Simulation summary

[r²SCAN] an extra Cl atom in amorphous Ta4N5, mean over cells, most stable site half filled in equilibrium with ideal Cl2 gas (remark: not checked against measurements; a most stable site has a host atom moved to another place, and a lower one may have been missed; the glass itself settled at a site, which makes this unsure; a learned potential made the glass): log10 of the gas pressure in bar at 25 °C = -13.7, log10 of the gas pressure in bar at 100 °C = -9.0, log10 of the gas pressure in bar at 400 °C = -0.8
[PBEsol on rescaled r2SCAN geometries] additional O atom in a-Ti42Si8N50, mean over cells, most stable site half filled in equilibrium with ideal triplet O2 gas (remark: not checked against measurements; a learned potential made the glass): log10 of the gas pressure in bar at 25 °C = -138.7, log10 of the gas pressure in bar at 100 °C = -108.9, log10 of the gas pressure in bar at 400 °C = -56.2
[r²SCAN] additional Cl atom in a-TaN, average over simulation cells, lowest-energy site half occupied, in equilibrium with Cl2 treated as an ideal gas (remark: not checked against measurements; a most stable site has a host atom moved to another place, and a lower one may have been missed; the glass itself settled at a site, which makes this unsure; a learned potential made the glass): log10 of the gas pressure in bar at 25 °C = -14.3, log10 of the gas pressure in bar at 100 °C = -9.5, log10 of the gas pressure in bar at 400 °C = -1.1
[RPBE on rescaled r2SCAN geometries] additional F atom in a-Ta2N, average over simulation cells, lowest-energy site half occupied, in equilibrium with F2 treated as an ideal gas (remark: not checked against measurements; a cell of the glass isn't fully settled; a most stable site has a host atom moved to another place, and a lower one may have been missed; a learned potential made the glass): log10 of the gas pressure in bar at 25 °C = -100.7, log10 of the gas pressure in bar at 100 °C = -78.7, log10 of the gas pressure in bar at 400 °C = -39.9